Compound; Space group; Theory; Remark; Log moment slope with log volume; Hydrostatic bulk modulus [GPa]
TiFe4Pd; F-43m, No. 216; DFT (r2SCAN); -; 0.82; 157
SrPd3Rh4O12; Im-3; DFT (r2SCAN); -; 0.83; 230
VWTe4; Cm, No. 8; r2SCAN+rVV10; -; 4.99; 38.6
NbVSe4; P-6m2, No. 187; r2SCAN+rVV10; -; 0.82; 34.9
FeCoGa; P-3m1, No. 164; DFT (r2SCAN); -; 0.82; 161
Hf3MnFe2; P4/mmm, No. 123; DFT (r2SCAN); -; 2.39; 120
MgCo2In5; P42/m; DFT (r2SCAN); -; 1.66; 80.5
K3Mn4F12; Im-3m, No. 229; r2SCAN+U; -; 0.02; 79.7
Mn3B4; Immm, No. 71; DFT (r2SCAN); -; 1.10; 238
LaFe2Ga8; Pbam, No. 55; DFT (r2SCAN); -; 3.08; 87.7
Pr5Ru2O12; C2/m; DFT (r2SCAN); 4f moments left out; 0.11; 151
Sc8IrGa2; C2/m, No. 12; DFT (r2SCAN); -; 0.61; 76.5
Ce4Sb3; I-43d, No. 220; r2SCAN+rVV10; -; 0.30; 58.0
MoPt12In3; P4/mmm, No. 123; DFT (r2SCAN); -; 1.57; 230
CoNi2Al3; P4/mmm; DFT (r2SCAN); -; 1.57; 176
Sr3Al2TaO9; P-3m1; DFT (r2SCAN); -; 0.29; 179